DFT-r2SCAN predicts that Na2IrCuH6 in P-3m1 has an average net Bader charge per Na atom of 0.86 e, an average net Bader charge per Ir atom of -0.05 e, an average net Bader charge per Cu atom of 0.36 e and an average net Bader charge per H atom of -0.34 e. DFT-r2SCAN gives Sc3SnN in Cmmm an average net Bader charge per Sc atom of 1.38 e, an average net Bader charge per Sn atom of -2.07 e and an average net Bader charge per N atom of -2.06 e. DFT-r2SCAN predicts that Ca3SeS2 in No. 164 has an average net Bader charge per Ca atom of 1.52 e, an average net Bader charge per Se atom of -1.49 e and an average net Bader charge per S atom of -1.53 e. DFT-r2SCAN predicts that Zn4IrNi3 in No. 47 has an average net Bader charge per Ni atom of -0.17 e, an average net Bader charge per Ir atom of -0.85 e and an average net Bader charge per Zn atom of 0.34 e. r²SCAN+rVV10 predicts that PdLaBaSe3 in No. 63 has an average net Bader charge per Ba atom of 1.44 e, an average net Bader charge per La atom of 1.79 e, an average net Bader charge per Pd atom of -0.11 e and an average net Bader charge per Se atom of -1.04 e. r²SCAN+U gives Li2ZnCoF6 in R3 an average net Bader charge per Li atom of 0.92 e, an average net Bader charge per Zn atom of 1.51 e, an average net Bader charge per Co atom of 1.54 e and an average net Bader charge per F atom of -0.82 e. r²SCAN+rVV10 predicts that TiGeSe6 in No. 12 has an average net Bader charge per Ti atom of 1.61 e, an average net Bader charge per Ge atom of 0.62 e and an average net Bader charge per Se atom of -0.37 e. DFT-r2SCAN gives LaIr2Ga2 in P4/nmm an average net Bader charge per La atom of 1.67 e, an average net Bader charge per Ir atom of -1.27 e and an average net Bader charge per Ga atom of 0.44 e. r²SCAN+rVV10 gives Hg2GePo4 in No. 82 an average net Bader charge per Hg atom of 0.00 e, an average net Bader charge per Ge atom of 0.19 e and an average net Bader charge per Po atom of -0.05 e. DFT-r2SCAN gives Ag2RuCa8 in No. 8 an average net Bader charge per Ca atom of 1.06 e, an average net Bader charge per Ru atom of -3.58 e and an average net Bader charge per Ag atom of -2.46 e. DFT-r2SCAN gives Zn2SiO5 in Imm2 an average net Bader charge per Zn atom of 1.37 e, an average net Bader charge per Si atom of 3.32 e and an average net Bader charge per O atom of -1.21 e. DFT-r2SCAN predicts that In4ZrMg3 in No. 139 has an average net Bader charge per Mg atom of 1.47 e, an average net Bader charge per Zr atom of 0.78 e and an average net Bader charge per In atom of -1.29 e. r²SCAN+rVV10 gives C15H9BrCl2O in No. 4 an average net Bader charge per C atom of 0.06 e, an average net Bader charge per H atom of 0.09 e, an average net Bader charge per O atom of -1.18 e, an average net Bader charge per Br atom of -0.07 e and an average net Bader charge per Cl atom of -0.25 e. DFT-r2SCAN predicts that FeScB4 in No. 55 has an average net Bader charge per Sc atom of 1.69 e, an average net Bader charge per Fe atom of 0.41 e and an average net Bader charge per B atom of -0.53 e. DFT-r2SCAN gives Ba2Nb6O21Te2 in No. 12 an average net Bader charge per Ba atom of 1.69 e, an average net Bader charge per Nb atom of 2.90 e, an average net Bader charge per Te atom of 2.35 e and an average net Bader charge per O atom of -1.21 e. DFT-r2SCAN predicts that Ca2AuIn in P4/mmm has an average net Bader charge per Ca atom of 1.35 e, an average net Bader charge per Au atom of -1.51 e and an average net Bader charge per In atom of -1.18 e. DFT-r2SCAN predicts that Zn2Au4CuY in No. 166 has an average net Bader charge per Y atom of 1.87 e, an average net Bader charge per Cu atom of 0.33 e, an average net Bader charge per Au atom of -0.81 e and an average net Bader charge per Zn atom of 0.52 e. r²SCAN+rVV10 predicts that C23H14O3 in P-1 has an average net Bader charge per C atom of 0.10 e, an average net Bader charge per H atom of 0.08 e and an average net Bader charge per O atom of -1.17 e. DFT-r2SCAN predicts that Ga4AgSr2Ge3 in No. 115 has an average net Bader charge per Sr atom of 1.41 e, an average net Bader charge per Ag atom of -0.61 e, an average net Bader charge per Ga atom of -0.03 e and an average net Bader charge per Ge atom of -0.69 e. DFT-r2SCAN gives ZnSm2BaO5 in No. 62 an average net Bader charge per Ba atom of 1.55 e, an average net Bader charge per Sm atom of 2.13 e, an average net Bader charge per Zn atom of 1.23 e and an average net Bader charge per O atom of -1.41 e. DFT-r2SCAN gives CrAgSe2 in No. 160 an average net Bader charge per Ag atom of 0.45 e, an average net Bader charge per Cr atom of 1.26 e and an average net Bader charge per Se atom of -0.85 e. DFT-r2SCAN gives ZrGe2O6 in P-31m an average net Bader charge per Zr atom of 2.78 e, an average net Bader charge per Ge atom of 2.56 e and an average net Bader charge per O atom of -1.32 e. DFT-r2SCAN gives BaRh4As2 in P42/mnm an average net Bader charge per Ba atom of 1.21 e, an average net Bader charge per Rh atom of -0.18 e and an average net Bader charge per As atom of -0.24 e. r²SCAN+U gives ordered Sr1.5Ca0.5NiWO6 in No. 1 an average net Bader charge per Sr atom of 1.64 e, an average net Bader charge per Ca atom of 1.64 e, an average net Bader charge per Ni atom of 1.38 e, an average net Bader charge per W atom of 3.16 e and an average net Bader charge per O atom of -1.30 e.